crystal	space group	case	method	remark	result
interstitial H near the interface of SiO2 on Si(001) (model 2)	-	0.1 Å into the Si from interface 2, bonded to 2 Si at charge +1, bonded to 1 Si at charge -1	HSE	one site in one model; shallow levels aren't counted; includes a wider rearrangement of the stack; its depth differs with its charge	stable charge with the Fermi level at the VBM of Si 1 e; stable charge with the Fermi level at the CBM of Si -1 e
amorphous SiO2	-	one Cl2 molecule, at one cell's bottleneck, in a ring of 7 Si and 7 O atoms, centred 2.2 Å from the nearest atom of the undisturbed glass, closest contact Cl to O 2.79 Å	PBE0-D3(BJ) on r2SCAN+rVV10 geometries	not checked against measurements; a learned potential made the glass	barrier to permeation (highest point of the easiest path through the glass, relative to the free gas) 1.56 eV; barrier to diffusion (highest point of the easiest path through the glass, relative to the lowest site) 1.81 eV
the gas-phase dissociative ionization e⁻ + BH(OH2) → B(OH2)⁺ + H + 2 e⁻	-	-	CCSD(T)//ωB97X-D3(BJ)	not checked against measurements; a structure keeps a stray imaginary mode; the neutral has a lower form	thermochemical threshold energy at 0 K 9.73 eV
NbC	Fm-3m	slip by 1/2[110] on (001)	RPBE on r2SCAN geometries	not checked against measurements	unstable stacking fault energy (relaxed only along the normal) 2079 mJ/m²
a single Cu adatom on Ru(0001) with a quarter monolayer of C	-	-	r2SCAN+rVV10	this method missed its lab check on metal adatoms; the added element's arrangement is assumed	adsorption energy from the free atom (negative if bound) -3.546 eV
the gas-phase dissociation GeMe(vinyl)⁺ → Ge(vinyl)⁺ + CH3	-	-	ωB97M-V//ωB97X-D3(BJ)	not checked against measurements	dissociation energy at 0 K 1.68 eV
CH2CO(a) → CHCO(a) + H(a) on the W(110) facet	-	-	harmonic transition-state theory on RPBE//rev-vdW-DF2	-	log10 of the forward rate constant in s⁻¹ (200 °C) 9.3; log10 of the forward rate constant in s⁻¹ (300 °C) 10.0; log10 of the forward rate constant in s⁻¹ (400 °C) 10.5; log10 of the backward rate constant in s⁻¹ (300 °C, per site at unit coverages) 2.2; log10 of the reaction probability per collision from the gas (300 °C) 0.0
YRh3Si2	P6/mmm	r2SCAN structure	LAK + Boltzmann transport with a constant mean free path	the same calculation in r2SCAN missed its lab check; so anisotropic that a polycrystal's value can lie far from the mean	ordinary weak-field Hall coefficient at 295 K (negative if electron-like) (field along a) 0.254 ×10⁻¹⁰ m³/C; ordinary weak-field Hall coefficient at 295 K (negative if electron-like) (field along c) -11.3 ×10⁻¹⁰ m³/C; ordinary weak-field Hall coefficient at 295 K (negative if electron-like) (averaged over directions) -3.61 ×10⁻¹⁰ m³/C